formula; symmetry; system; method; remark; result
NbC; Fm-3m; vacancy-mediated Y diffusion, substituting for Nb, as a complex with a vacant Nb site; PBEsol on r2SCAN geometries; "not checked against measurements; the ideal crystal is unstable in this method; activation energies built on it missed their lab check"; "migration energy for three-dimensional diffusion 5.17 eV; highest saddle-point energy for solute jumps, relative to the most stable solute–vacancy pair 4.45 eV"
zinc-blende GaAs; F-43m; (Va_{Ga} + B_{Ga}) complex, charge -1, spin 1, about Cs symmetry, nucleus: As with 1 B at 2.16 Å and 3 Ga at 2.49 Å, 3.56 Å from the atom with the most spin; r2SCAN on HSE06 geometries; "the isotropic part lacks core polarization; in a test radical the isotropic part was over 25% off the all-electron value"; "Fermi contact hyperfine constant of ⁷⁵As 19.5 MHz; ⁷⁵As anisotropic hyperfine constant b (A∥ = a + 2b) 5.82 MHz"
Si(110), with one H on each top Si atom, then modified (added HF: 4.8 per nm²); -; recoil ejection of H from the surface, kick along the outward normal to the H atom, which has 1 H-Si bond to the surface and lies 0.05 Å below the highest atom, 1.25 nm² cell at 0 K, one trajectory after a recoil of 4.338 eV; r2SCAN molecular dynamics; -; "force on H at 1.93 fs (positive back toward the surface) 2.58 eV/Å; force on H at 4.21 fs (positive back toward the surface) 2.77 eV/Å; force on H at 7.24 fs (positive back toward the surface) 1.42 eV/Å; force on H at 11.22 fs (positive back toward the surface) 0.70 eV/Å; force on H at 17.9 fs (positive back toward the surface) 0.24 eV/Å"
baddeleyite (ZrO2); -; Be_{Zr} defect, total magnetization (μB): 1 for q = -1, 0 for q = -2; HSE; "it has rearranged away from the named sites; one charge is never the lowest (negative U); such values missed their lab check"; "ħω_eff, charge state q = -1, along the -1/-2 configuration coordinate 36 meV; relaxation energy in charge state -2, from the equilibrium geometry of charge state -1 1.53 eV; Huang–Rhys S of the final charge state -2 after a vertical transition at the geometry of charge state -1 34; ħω_eff, charge state q = -2, along the -1/-2 configuration coordinate 41 meV; emission linewidth at 0 K for electron capture by the -1 charge state 0.66 eV"
wurtzite GaN; P6_3mc; (Va_{N} + Sc_{Ga}) complex, charge -1, spin 1, about Cs symmetry, nucleus: Ga with 3 N at 1.99 to 2.01 Å, 2.89 Å from the atom with the most spin, mean of 2 alike; DD-PBE0 on HSE06 geometries; the ground state is unsure; "e²qQ/h for ⁶⁹Ga -11.7 MHz; Voronoi spin population of the atom 0.265 electrons"
Si2H6* → SiH3SiH2* + H* on Rh(111) at an hfac precoverage of 1.3 nm⁻²; -; 1.57 nm² cell, hfac: hexafluoroacetylacetonate; RPBE//rev-vdW-DF2; "no saddle was found on the path; further bonds break past the saddle; the top lies below the separated reactants or products"; "ΔE from the separately adsorbed products to the top of the proposed path 2.24 eV; E_max(proposed path) − E(gas-phase reactant) 0.11 eV"
gas-phase ligand exchange between Co(CH2CHCH2)(CO)3 and Al(C2H5)3 to form Co(C2H5)(CO)3 and Al(CH2CHCH2)(C2H5)2; -; -; ωB97M-V//ωB97X-D3(BJ); "not checked against measurements; a lower saddle may exist"; enthalpy of the singlet transition state for step 1 of 2 relative to the separated reactants at 298 K 51.2 kJ mol⁻¹
gaseous SiH(OH); -; name: hydrido(hydroxo)silicon; binary-encounter-Bethe (BEB) theory on G0W0 levels//ωB97X-D3(BJ); not checked against measurements; "electron-impact total ionization cross section (TICS) at 10 eV 0.183 Å²; electron-impact total ionization cross section (TICS) at 12 eV 0.621 Å²; electron-impact total ionization cross section (TICS) at 15 eV 1.33 Å²; electron-impact total ionization cross section (TICS) at 20 eV 2.69 Å²; electron-impact total ionization cross section (TICS) at 30 eV 4.46 Å²; electron-impact total ionization cross section (TICS) at 50 eV 5.73 Å²"